r2SCAN+D3(BJ) gives a neutral Pb(La) center in La2PbI2 (space group #164) (35-atom cell, μi = μi(pure element)) a defect formation energy of 2.59 eV.

MS-PBEl predicts that a Ge(P) center in ordered In0.25Ga0.75P0.5As0.5 (space group #115) (1 of 8 replaced) (remark: doubtful: it includes the strain energy of another functional's geometry) has an energy of substitution of 1.38 eV.

r2SCAN+D3(BJ) gives the (100) surface of Mg3MoN4 (space group C2/m) (9.0 Å film) an electron affinity (EA) of 2.41 eV.

HSE gives Sc2SiTe (space group R-3m) a near-Fermi-level density of states (DOS, window half-width ≈ 0.4 eV) of 0.129 states/eV per atom.